Computed values

Compound  Symmetry  System  Functional  Remark  Result
Cs2SrV2O7  R-3m  -  r²SCAN, averaged at 300 K  -  mean hole mass 8.31 mₑ
RaTeI  C2/m, No. 12  -  r²SCAN+rVV10  -  volume 41.5 Å³/atom
CuZn  P213  wavelength: 633, thickness: 10  PBEsol, for the best-conducting or the mean polarisation  -  energy of the lowest plasmon for the best-conducting or the mean polarisation 12.50 eV
BiF4  I4/mmm, No. 139  -  r²SCAN+rVV10  -  density 6.51 g/cm³; energy above competing phases 110 meV/atom; cohesive energy 3.36 eV/atom; states at Fermi level 0.24 per eV per atom
Ca3Ir4Al4  I-43m, No. 217  -  r2SCAN  -  phonon-limited resistivity at 300 K 56.4 μΩ cm
CsZrBrCl6  P-1  -  r²SCAN+rVV10  -  volume 29.8 Å³/atom
KLiSe  P63/mmc, No. 194  -  r²SCAN+rVV10  without LO-TO splitting  highest zone-center phonon frequency 363 cm-1
LuRh2 Laves phase  -  -  r²SCAN+rVV10  -  density 12.55 g/cm³; energy above competing phases -58 meV/atom; cohesive energy 6.20 eV/atom; states at Fermi level 0.51 per eV per atom